Computed values

ScHfN2 [P4/mmm]; r2SCAN; formation energy from the elements: -2.1 eV/atom
Al4BiInSb4 [P3m1, trigonal]; r2SCANh; atomic volume: 31 Å3/atom
NO3WY [P41, tetragonal]; TASK; computed smallest vertical gap minus fundamental gap at the TASK level: 0.00 eV
ilmenite-type zinc metagermanate, temperature: 300, grain: 20; r2SCAN; lattice thermal conductivity along the c axis at room temperature (BTE, r2SCAN): 7.62 W/(m K)
AlB2-type MgB2 [P6/mmm]; anisotropic Eliashberg theory in PBEsol; anisotropic Eliashberg Tc: 26.4 K; vs measured: superconducting temperature = -233 °C (hexagonal)
O7Se3Si2Sm4 [I41/amd, tetragonal]; r2SCANh; density ρ: 6.54 g cm⁻³; formation energy ΔEcp relative to the most competing phases: 0 meV per atom
LaN (lanthanum mononitride) [I4mm, tetragonal], temperature: 300; r2SCAN; largest eigenvalue of κ_lat (r2SCAN, phonon BTE, T = 300 K): 7.02 W/(m K); direction-averaged phonon thermal conductivity of the isotopically pure crystal at room temperature from the Boltzmann transport equation with r2SCAN: 6.68 W/(m K); relative weight of four-phonon processes in the scattering of heat-conducting phonons at room temperature (r2SCAN Boltzmann transport): 14.0 %; phonon MFP at 50% of cumulative κL at room temperature from the Boltzmann transport equation with r2SCAN: 7.9 nm; lattice thermal conductivity along the a axis at room temperature from the Boltzmann transport equation with r2SCAN: 7.02 W/(m K); lattice thermal conductivity along the b axis at room temperature (BTE, r2SCAN): 7.02 W/(m K)
Y2TeO6 [P321]; HSE06; computed E_gap: 5.2 eV
Cd2SSe3 [Pc, monoclinic]; r2SCAN's bands fitted to HSE06's (with spin-orbit coupling); band-gap energy of the bands employed, from HSE06 with spin-orbit coupling (SOC): 1.59 eV
La2O7Pb4 [P-1, triclinic]; HSE06; computed Eg (direct): 2.55 eV; computed band gap in the presence of spin-orbit coupling: 2.32 eV; density ρ: 7.41 g cm⁻³; formation energy ΔEcp relative to the most competing phases: 44 meV per atom
BBeNO [R3m, rhombohedral]; evGW0; computed E_gap: 7.8 eV
Mo3Si3Tc2 [Fmmm, orthorhombic]; r2SCAN; atomic volume: 14 Å3/atom